r²SCAN+SOC gives HgAg$_2$Br$_4$ [I$\bar{4}$2m, tetragonal] a hole mass (harmonic mean over directions) of 0.757 m_e.

DFT (PBEsol) predicts that Sn$_2$NiRuTa$_2$ [I$\bar{4}$2d, tetragonal] has a hole mass (harmonic mean over directions) of 0.547 m_e.